Computed values

formula; symmetry; theory; remark; result
VCoGe; F-43m; mTASK; -; reciprocal of the direction-averaged inverse hole effective mass 1.302 m₀
Sr2AuP; R3m; WC; doubtful; reciprocal of the direction-averaged inverse hole effective mass 1.520 m₀
Al5P3Sb2; #160; GGA-PBEsol; doubtful: the gap is so narrow that the bands may be inverted; reciprocal of the direction-averaged inverse hole effective mass 0.249 m₀
MgCdB4C4; #10; GGA-PBEsol; doubtful; reciprocal of the direction-averaged inverse hole effective mass 0.941 m₀
Cs2SCl4Br2; #139; r²SCAN+D3(BJ)-ATM; -; reciprocal of the direction-averaged inverse hole effective mass 1.995 m₀
InGa2AlSb4; #38; r²SCAN; -; "reciprocal of the direction-averaged inverse hole effective mass 0.079 m₀; highest phonon frequency at q = 0 for the cell used in the calculation 313.0 cm^-1; mixing enthalpy with respect to Amm2 In3AlSb4 and Amm2 Ga3AlSb4 13.09 meV atom⁻¹"
Mg3Cd3HfO8; C2/m; AM05; doubtful; reciprocal of the direction-averaged inverse hole effective mass 0.772 m₀
Pb3ZnS3Te; R3m; PBEsol+U; -; reciprocal of the direction-averaged inverse hole effective mass 0.390 m₀
SrAlGaS2Se2; #40; r²SCAN+D4; -; "reciprocal of the direction-averaged inverse hole effective mass 0.768 m₀; mixing enthalpy with respect to Cccm SrGa2S2Se2 and Cccm SrAl2S2Se2 1.522 meV atom⁻¹"
SrSc2S4; #97; r²SCAN; -; reciprocal of the direction-averaged inverse hole effective mass 1.174 m₀
In4Se5S; #6; LMBJ; doubtful; reciprocal of the direction-averaged inverse hole effective mass 0.864 m₀
Sr2ZnO3; #44; HLE17; doubtful; reciprocal of the direction-averaged inverse hole effective mass 4.967 m₀
Pb5Se4Te; #166; optB88-vdW; doubtful; reciprocal of the direction-averaged inverse hole effective mass 0.129 m₀
HgIn2PbCl4; #12; GGA-PBEsol; -; "reciprocal of the direction-averaged inverse hole effective mass 0.528 m₀; Voigt–Reuss–Hill shear modulus 8.16 GPa; E_VRH 21.62 GPa; Poisson's ratio from the Hill-averaged bulk and shear moduli 0.325; longitudinal wave speed cL in a polycrystal 2.347 km s⁻¹"
In3BP4; #115; r²SCAN; -; "reciprocal of the direction-averaged inverse hole effective mass 0.183 m₀; Voigt–Reuss–Hill shear modulus 39.52 GPa; E_VRH 101.8 GPa; elastic stiffness c11 133.7 GPa; elastic stiffness c12 36.32 GPa"
RbBeSb; #187; mTASK; doubtful; reciprocal of the direction-averaged inverse hole effective mass 0.283 m₀